DFT results

| crystal | space group | system | functional | density of states N(E) averaged over approximately EF ± 0.4 eV [states/eV per atom] |
|---|---|---|---|---|
| Nb2Te | C2/m | I substituting for Te (site 2 of 2), 1 in 12 | r2SCAN | 0.586 |
| MgSc2Zr | P4/mmm | Hf incorporated on the Zr sublattice (HfZr), 1 in 8 | OFR2 | 1.075 |
| A15 W | - | - | MGGAC | 0.366 |
| La6RuIr2Rh | R3 | - | vdW-DF2 | 0.576 |